Simulation summary

bare β-Si₃N₄ (0001) surface, surface Si atom (bonded to 3 N, and to C of the adsorbate; 0.2 Å below the adsorbate-free surface's top heavy atom) beside intact adsorbed AlEt3, areal coverage of 0.67 per square nanometer; r²SCAN ΔSCF on r²SCAN+rVV10 geometries (remark: its lab check passed, but had no case like this; the surface is metastable, as it has a lower form; at best metastable, as a reacted form is lower); Si 2p3/2 binding energy (referenced to the vacuum level of the adsorbate-free surface, calibrated to one measured line): 106.24 eV; Si 2p3/2 relative binding energy (substrate line set to zero): -0.57 eV; Si 2p3/2 core-level shift excluding final-state screening, relative to the same line of the substrate: -0.53 eV; screening component of the substrate-referenced silicon 2p3/2 binding-energy shift: -0.04 eV
hydroxylated α-cristobalite SiO₂(101) (single silanols, 4.9 OH/nm²), band of the Si-O stretch of OH bonded to Si (one mode per cell) at the reacting site after the step O-HfCl(OH)2* + H2O → O-Hf(OH)3* + HCl (earlier: HfCl4 binds at O-H and loses Cl as HCl, then H2O replaces the grafted group's Cl with OH, releasing HCl (twice)), computational cell 1.6 nm² in area; DFT-PBEsol (remark: the product may have lower forms); average bond length for the stretching mode: 1.624 Å